First-principles data

We ran r2SCAN+rVV10 on a near-interface O dangling-bond defect (O bonded to two Hf) with additional H in a-HfO2/monolayer MoS2 (1.5 Å into the amorphous HfO2 from interface 2) (remark: one site in one model; this method missed its lab check) and found that its equilibrium O-H bond length, charge state 0 is 0.969 Å, its harmonic O-H stretch wavenumber, charge state 0 is 3687 cm⁻¹, its anharmonic ν̃(O–H) stretch, charge state 0 is 3504 cm⁻¹, its harmonic O-D stretching-mode wavenumber in the 0 charge state is 2684 cm⁻¹ and its ν_anh(O-D), charge 0 is 2587 cm⁻¹. When an O vacancy with added NH near the interface of amorphous HfO2 on amorphous InGaZn4O7 (0.2 Å into the amorphous HfO2 from interface 1) is calculated with HSE (remark: one site in one model; the defect moves or rebonds away from this site; a lower structure may be missing; the passivant doesn't stay bonded at the defect; a nearby site is lower; a lower state of another sort isn't counted; includes a wider rearrangement of the stack; an unsure charge correction; not checked against measurements), the energy released on binding a free NH radical with the Fermi level at the top of the amorphous InGaZn4O7 valence band is 6.54 eV. When the gas-phase insertion BBr3 + SiHCl → BBr2SiHBrCl is calculated with ωB97M-V//ωB97X-D3(BJ), the molar reaction enthalpy ΔrH at T = 298 K is -195.5 kJ/mol, the reaction free energy ΔG at 100 °C and 1 bar is -137.7 kJ/mol, the reaction free energy ΔG at 200 °C and 1 bar is -121.1 kJ/mol, the reaction free energy ΔG at 300 °C and 1 bar is -104.6 kJ/mol and the reaction free energy ΔG at 400 °C and 1 bar is -88.0 kJ/mol. We ran HSE06 ΔSCF on r2SCAN+rVV10 geometries on an N atom (in C4H13N2Si; bonded to 2 C and Si) of the adsorbed product of the step O-H* + SiH(NMe2)3 → O-SiH(NMe2)2* + HNMe2 on HfO2(-111) (monoclinic, hydroxylated, 2.3 terminal OH + 2.3 bridging OH + 2.3 H2O per nm²) (coverage 0.76 per nm²) (remark: not checked against measurements; the product may have lower forms) and found that its shift in nitrogen 1s binding energy from that of nitrogen bonded to 2 C and Si in tris(dimethylamino)silane vapour is -0.21 eV. When Zr-site Sc in monoclinic zirconia in P2_1/c (charge +1, spin 1, about C1 symmetry, nucleus: O with 2 Zr at 2.04 to 2.08 Å and 1 Sc at 2.17 Å, 2.57 Å from the atom with the most spin) is calculated with PBEsol on HSE06 geometries (remark: a lower, rearranged state exists), the isotropic part of the ¹⁷O hyperfine tensor is -6.03 MHz, the anisotropic ¹⁷O hyperfine coupling constant b (A∥ = a + 2b) is -11.6 MHz, the quadrupolar coupling constant χ of oxygen-17 is -2.71 MHz and the local spin population from Voronoi analysis is 0.156 electrons. We ran r2SCAN+rVV10 with HSE06 band edges on a Zn interstitial in cubic ordered Mg0.75Cd0.25Te in P-43m (an ordered alloy, in the growth that favours it most, with chemical potentials relative to the elements of -0.04 eV for Zn) (remark: a lower state may be missing; not checked against measurements) and found that its ΔEf(q = +2) with the Fermi energy at the VBM is -1.40 eV, its ΔEf(q = +1) with the Fermi energy at the VBM is 0.28 eV, its ΔEf(q = 0) with the Fermi energy at the VBM is 1.85 eV, its ΔEf(q = -1) with the Fermi energy at the VBM is 5.12 eV and its formation energy (EF = Eg/2) is 1.35 eV. When Al-site Sc next to Al-site Sc in 2H-aluminum nitride (in its lowest form at each charge) is calculated with DD-r2SCAN (remark: not checked against measurements), the lowest principal value of the force dipole tensor at defect charge q = -1, Fermi level at the top of the valence band (positive when it dilates the crystal) is 14.5 eV, the median eigenvalue of Pij for q = -1 and EF = Ev (positive = lattice expansion) is 26.5 eV and the largest eigenvalue of the defect force-dipole tensor at charge -1, with the Fermi level at the valence band edge (positive when the defect expands the lattice) is 29.4 eV. We ran ωB97M-V/SMD//B3LYP-D4 on the aqueous cleavage of the Si-O bond of Si(OSiH3)(OH)2-OSiH3 (a cluster model of SiO2) by OH⁻ (no further explicit waters, etchant at 1 mol/L, associative path) (remark: this method missed its lab check; with so few waters the barrier may be far off) and found that its Gibbs free energy barrier at 25 °C (largest rise from the reactants or any preceding minimum) is 55.9 kJ/mol and its log10 of the pseudo-first-order Eyring rate constant per bond in s⁻¹ at 25 °C and 1 mol/L etchant is 3.0. We ran HSE06-D3//r2SCAN+rVV10 on AlMe2(OiPr) adsorbed on GaN(0001), with NH2 on three in four of the top Ga atoms and NH3 on the rest (coverage 0.95 per nm², intact) (remark: not checked against measurements; the slab has an unscreened polarization field; counts from the monomer, though the vapour can be largely dimers) and found that its adsorption energy, negative when adsorption is favourable is -1.60 eV. We ran LAK on r2SCAN geometries on a Zn atom (neighbours O at 1.92, 1.94, 1.98 and 2.21 Å; nearest metal Zn at 2.82 Å; 5.4 Å from the defect) at an O vacancy holding one H (charge 0; as H on metal; the missing O was bonded to 4 Zn; nearest metals Zn at 1.9 Å, Zn at 2.0 Å, Zn at 2.1 Å, Zn at 2.4 Å and Zn at 3.6 Å) in gallium zinc oxide (amorphous, 1 Ga per 5 Zn) (remark: a learned potential made the glass; this form is never the stable one in HSE06) and found that its spin-up minus spin-down s-electron count in the atomic PAW sphere is 0.003 electrons, its p-electron spin moment of the atom within its PAW sphere is 0.002 electrons and its atomic d spin population ρd within the PAW radius is 0.001 electrons. We ran rev-vdW-DF2 on outward diffusion of H at the Ru(10-10) surface (the most weakly bound atom of an adsorbed layer of 10.1 H atoms/nm² (7 per cell), with the others left on the surface, from its most stable site 2.15 to 4.3 Å deep to that up to 2.15 Å deep) (remark: not checked against measurements; the saddle leads to a state with another adatom moved) and found that its overall classical barrier height (ZPE excluded) is 0.74 eV, its ZPE correction to Ea is 0.05 eV and its prefactor of the rate constant at 300 °C is 8.8e+12 s⁻¹. When a substitutional Au impurity next to a substitutional Al impurity in diamond cubic silicon in Fd-3m (charge 0, spin 1, about C3v symmetry, nucleus: Al with 3 Si at 2.43 Å and 1 Au at 2.56 Å, part of the defect, 2.56 Å from the atom with the most spin) is calculated with HSE (remark: the ground state is unsure; the isotropic part lacks core polarization), the aluminum-27 A-tensor principal value closest to zero is -10.9 MHz, the intermediate-magnitude principal value of the ²⁷Al hyperfine tensor is -10.9 MHz and the largest-magnitude principal value of the ²⁷Al hyperfine tensor is -12.1 MHz.